| compound | symmetry | theory | result |
|---|---|---|---|
| Zr4AuGaC2 | P-6m2 | r²SCAN | mean Bader charge (Zr) 1.69 e; mean Bader charge (Au) -1.31 e; mean Bader charge (Ga) -1.11 e; mean Bader charge (C) -2.18 e |
| Yb2MgIrO6 | R-3 | HSE06 | sizes of the largest moments within atomic spheres (Yb) 0.97 μB; sizes of the largest moments within atomic spheres (Ir) 0.54 μB |
| RuCuGa2 | P4/mmm | r²SCAN | permittivity at 633 nm (ε1) -1.0; permittivity at 633 nm (ε2) 18 |
| Mg2Ru2Sn | P4/mbm | r²SCAN | quadrupole coupling size (Ru) 84.4 MHz; highest NQR line (Ru) 25.2 MHz; field gradient Vzz (Sn) 32.9 ×10²¹ V/m²; field gradient's asymmetry (Sn) 0.00 |
| NaSr2NpO6 | P21/c | r2SCAN+SOC | valence spin splitting 0.00 meV; valence spin splitting coefficient α 0.00 eV Å; conduction spin splitting 0.00 meV; conduction spin splitting coefficient α 0.00 eV Å |
| LaYIrPd | F-43m | r²SCAN | permittivity at 633 nm (ε1) -0.92; permittivity at 633 nm (ε2) 15 |
| Eu3MnO6 | R-3 | r2SCAN+U | mean Bader basin volume (Eu) 16.4 Å³; mean Bader basin volume (Mn) 7.0 Å³; mean Bader basin volume (O) 14.3 Å³ |
| Pd8Au2P | Immm | r²SCAN | permittivity at 633 nm (ε1) -9.4; permittivity at 633 nm (ε2) 19 |
| Cs2Sn3Br8 | C2/m | r2SCAN+rVV10 | band centre from the valence band top (filled shells, Br 4p) -2.16 eV |
| LaMgZn10 | Pmmm | r²SCAN | resistivity times mean free path along worst axis 25.8 ×10⁻¹⁶ Ω m² |
| LaRh2GeP | P4/nmm | r²SCAN | nearest neighbours (Rh–P) 2.34 Å; nearest neighbours (Rh–Ge) 2.51 Å; nearest neighbours (La–Rh) 3.16 Å |
| Ti2FeCoPt2Al2 | P-4m2 | r²SCAN | unscreened plasma energy of free electrons 3.05 eV; lowest plasmon 17.51 eV; sunlight absorbed by an opaque piece 50 %; daylight through a 10 nm film 21 %; width of hyperbolic range 0.00 eV; mean interband ε2 from 800 to 2500 nm 20 |
| RbVF4·2H2O | C2/c | r2SCAN+U | elastic constant (C44) 7.9 GPa; elastic constant (C55) 13.7 GPa; elastic constant (C66) 12.2 GPa; elastic constant (C15) 9.0 GPa; elastic constant (C25) 1.0 GPa; elastic constant (C35) 3.9 GPa |
| Sc2In3 | Fdd2 | r²SCAN | elastic constant (C44) 38.0 GPa; elastic constant (C55) 41.1 GPa; elastic constant (C66) 18.7 GPa |
| Li2CaRuF8 | Cmmm | r²SCAN | energy above hull 68 meV/atom; cohesive energy 4.47 eV/atom; density 3.44 g/cm³ |
| Na2HgGeBr6 | R3 | r2SCAN+rVV10 | electron effective mass 1.40 electron masses |